Simulation summary

r2SCAN + transition-state theory with a kT/h prefactor run on O-vacancy defect near the interface of an amorphous ZrO2 film on amorphous SiO2, 2.0 Å into the amorphous ZrO2 from interface 1, total charge +1, reaction: H in the O vacancy → the vacancy + H on a nearby anion (remark: one path at one site in one model; the products have a lower arrangement; not checked against measurements) finished: common logarithm of the zero-point-corrected back-reaction rate in s⁻¹ at 125 °C = 11.0, common logarithm of the zero-point-corrected back-reaction rate in s⁻¹ at 400 °C = 12.0